Computed values

[RPBE] cobalt diffusion along the CSL heterointerface of Rh(111) and β-phase Si₃N₄(0001), periodic interface cell with 25:3 surface cells, 30° between the lattices, Si₃N₄ strain 2% × 2% (remark: the same calculation in r2SCAN missed its lab check; an idealized interface): energy of substitutional Co relative to the lowest-energy Co configuration there = 0.00 eV, energy difference between the substitutional Co–vacancy pair on Rh sites and the most stable state of Co there = 0.71 eV, relative stability of the Co interstitial/interstitialcy (energy above the lowest-energy Co state there) = 0.88 eV
[PBEsol] Co diffusion along the coincidence interface of Cu(111) with Al-terminated wurtzite AlN(0001), matched at 13:9 surface cells, rotated by 13.9°, AlN strained by -2.2% and -2.2% (remark: the same calculation in r2SCAN missed its lab check; an idealized interface): energy of substitutional Co relative to the lowest-energy Co configuration there = 0.00 eV, energy difference between the substitutional Co–vacancy pair on Cu sites and the most stable state of Co there = 1.14 eV, relative stability of the Co interstitial/interstitialcy (energy above the lowest-energy Co state there) = 2.02 eV
[r2SCAN] Co diffusion in bulk hcp Ru (remark: this method missed its lab check): energy of substitutional Co relative to the lowest-energy Co configuration there = 0.00 eV, energy difference between the substitutional Co–vacancy pair on Ru sites and the most stable state of Co there = 2.76 eV